Computed values

| Formula | Space group | Theory | Result | experiment |
|---|---|---|---|---|
| FrCeTe2 | R-3m | r2SCAN+rVV10 shifted to the HSE06 gap | no(589 nm) 2.46; n (E ∥ c, λ = 589 nm) 2.35 | - |
| TmAcW2N6 | #15 | r2SCAN shifted to the HSE06 gap | real part of the refractive index at 589 nm with the electric field 31° off the a axis 2.60; refractive index for 589 nm light polarised parallel to the b-axis 2.68; refractive index at 589 nm at 48° to the c axis 2.75 | - |
| BaCo3(CO3)4 | #146 | r2SCAN+U shifted to the HSE06 gap | no(589 nm) 1.83; n (E ∥ c, λ = 589 nm) 1.64 | - |
| Pb2(C2O4)Br2 | #12 | r2SCAN+rVV10 shifted to the HSE06 gap | real part of the refractive index at 589 nm with the electric field 37° off the a axis 2.15; refractive index for 589 nm light polarised parallel to the b-axis 2.25; refractive index at 589 nm at 32° to the c axis 2.26 | - |
| PbMgI4 | #12 | r2SCAN shifted to the HSE06 gap + SOC | real part of the refractive index at 589 nm with the electric field 17° off the a axis 2.43; refractive index for 589 nm light polarised parallel to the b-axis 2.57; refractive index at 589 nm at 11° to the c axis 2.64 | - |
| Ba2ThCd2Sb4 | #12 | r2SCAN shifted to the HSE06 gap + SOC | refractive index at 589 nm at 34° to the c axis 3.84; real part of the refractive index at 589 nm with the electric field 54° off the a axis 4.22; refractive index for 589 nm light polarised parallel to the b-axis 4.70 | - |
| C2O2Cl2 | #61 | r2SCAN+rVV10 shifted to the HSE06 gap | na(589 nm) 1.63; refractive index for 589 nm light polarised parallel to the b-axis 1.77; n (E ∥ c, λ = 589 nm) 1.80 | - |
| Ca3Sn2 | #96 | r2SCAN shifted to the HSE06 gap | no(589 nm) 3.77; n (E ∥ c, λ = 589 nm) 3.16 | - |
| BiCrCl6 | #5 | r2SCAN+U+rVV10 shifted to the HSE06 gap | refractive index at 589 nm normal to the ab plane 2.01; na(589 nm) 2.11; refractive index for 589 nm light polarised parallel to the b-axis 2.12 | - |
| Li2CeCoO4 | #121 | r2SCAN+U shifted to the HSE06 gap | no(589 nm) 2.47; n (E ∥ c, λ = 589 nm) 2.46 | - |
| EuAg2SnS4 | #23 | r2SCAN shifted to the HSE06 gap | na(589 nm) 2.76; refractive index for 589 nm light polarised parallel to the b-axis 2.73; n (E ∥ c, λ = 589 nm) 2.55 | - |
| CrWO4 | #65 | r2SCAN+U shifted to the HSE06 gap | na(589 nm) 2.77; refractive index for 589 nm light polarised parallel to the b-axis 2.59; n (E ∥ c, λ = 589 nm) 2.63 | - |
| Mn2VO9 | #4 | r2SCAN+U+rVV10 shifted to the HSE06 gap | refractive index for 589 nm light polarised parallel to the b-axis 2.78; real part of the refractive index at 589 nm with the electric field 4° off the a axis 3.06; refractive index at 589 nm for light polarized nearly perpendicular to the ab plane 3.28 | - |
| Cu15Nb2V3Se20 | #111 | r2SCAN shifted to the HSE06 gap | no(589 nm) 3.38; n (E ∥ c, λ = 589 nm) 3.35 | - |
| NaPbVO4 | #11 | r2SCAN+rVV10 shifted to the HSE06 gap | real part of the refractive index at 589 nm with the electric field 9° off the a axis 2.06; refractive index for 589 nm light polarised parallel to the b-axis 2.06; refractive index at 589 nm for light polarized nearly perpendicular to the ab plane 2.16 | - |
| ordered W0.5Mo0.5Se2 | #187 | r2SCAN shifted to the HSE06 gap + SOC | no(589 nm) 4.65; n (E ∥ c, λ = 589 nm) 3.34 | - |
| Ba2GdGaS5 | P-1 | r2SCAN+rVV10 shifted to the HSE06 gap | refractive index at 589 nm at 54° to the c axis 2.34; real part of the refractive index at 589 nm with the electric field 38° off the a axis 2.35; refractive index for 589 nm light polarised parallel to the b-axis 2.40 | - |
| Ca4Nb2O9 | P21/c | r2SCAN shifted to the HSE06 gap | refractive index along a* (λ = 589 nm) 2.07; n (E ∥ c, λ = 589 nm) 2.09; refractive index for 589 nm light polarised parallel to the b-axis 2.11 | - |
| BiSiTe3 | #148 | r2SCAN shifted to the HSE06 gap + SOC | no(589 nm) 3.76; n (E ∥ c, λ = 589 nm) 4.60 | - |
| CeCd3As3 | Cmcm | r2SCAN+rVV10 shifted to the HSE06 gap | na(589 nm) 4.40; refractive index for 589 nm light polarised parallel to the b-axis 4.47; n (E ∥ c, λ = 589 nm) 4.43 | - |
| RbLiGa2H8 | #148 | r2SCAN shifted to the HSE06 gap | no(589 nm) 1.71; n (E ∥ c, λ = 589 nm) 1.70 | - |
| ErTmO2Se | #11 | r2SCAN shifted to the HSE06 gap | refractive index along a* (λ = 589 nm) 2.21; refractive index for 589 nm light polarised parallel to the b-axis 2.28; n (E ∥ c, λ = 589 nm) 2.38 | - |
| SrAg2PdCl6 | #1 | r2SCAN+rVV10 shifted to the HSE06 gap | real part of the refractive index at 589 nm with the electric field 45° off the a axis 1.93; refractive index at 589 nm at 20° to the c axis 2.28; refractive index at 589 nm for light polarized in a second direction, also 45° from a 2.47 | - |
| SrAg2Se2 | #166 | r2SCAN shifted to the HSE06 gap | no(589 nm) 2.86; n (E ∥ c, λ = 589 nm) 2.71 | - |
| SrCaMgSbP | #36 | r2SCAN+rVV10 shifted to the HSE06 gap | na(589 nm) 3.23; refractive index for 589 nm light polarised parallel to the b-axis 3.60; n (E ∥ c, λ = 589 nm) 3.60 | - |
| stishovite (SiO2) | P42/mnm | r2SCAN shifted to the HSE06 gap | no(589 nm) 1.75; n (E ∥ c, λ = 589 nm) 1.80 | refractive index 1.8 (stishovite, at 589 nm, in the basal plane), refractive index 1.845 (stishovite, at 589 nm, along c) |
| Cs4IrO4 | #12 | r2SCAN shifted to the HSE06 gap | real part of the refractive index at 589 nm with the electric field 31° off the a axis 1.86; refractive index for 589 nm light polarised parallel to the b-axis 2.11; refractive index at 589 nm at 50° to the c axis 2.15 | - |
| TlSrF5 | C2/c | r2SCAN shifted to the HSE06 gap | n (E ∥ c, λ = 589 nm) 1.46; refractive index for 589 nm light polarised parallel to the b-axis 1.49; refractive index along a* (λ = 589 nm) 1.51 | - |
| K3CeY2Se6 | #12 | r2SCAN+rVV10 shifted to the HSE06 gap | refractive index at 589 nm normal to the ab plane 2.06; na(589 nm) 2.16; refractive index for 589 nm light polarised parallel to the b-axis 2.16 | - |
| Na3BaSr2BiAs2 | #38 | r2SCAN+rVV10 shifted to the HSE06 gap | na(589 nm) 3.41; refractive index for 589 nm light polarised parallel to the b-axis 3.86; n (E ∥ c, λ = 589 nm) 3.74 | - |
| SrI2 | #61 | r2SCAN+rVV10 shifted to the HSE06 gap | na(589 nm) 2.02; refractive index for 589 nm light polarised parallel to the b-axis 2.02; n (E ∥ c, λ = 589 nm) 2.03 | SrI2 (Pbca): refractive index 2.05 (at 435 nm, Eu-doped), refractive index 2.05 (at 435 nm, Eu-doped scintillator, at emission maximum) |
| Cs2UCl6 | P-3m1 | r2SCAN+U shifted to the HSE06 gap | no(589 nm) 1.74; n (E ∥ c, λ = 589 nm) 1.72 | - |